ZrTi2SnSe8, two-dimensional crystal; LAK; ionization energy: 5.9 eV
MgAg2GeS4 [I-4, tetragonal], (100) face, 5.6 Å film; HISS; ionization energy: 6.7 eV
ordered In0.6Ga0.4P [C2, monoclinic], (100) face, 18.0 Å film; DFT (LDA); ionization energy: 4.7 eV
Ga4NPAs2 [I-42m, tetragonal], (100) face, 13.3 Å film; AM05; ionization energy: 4.5 eV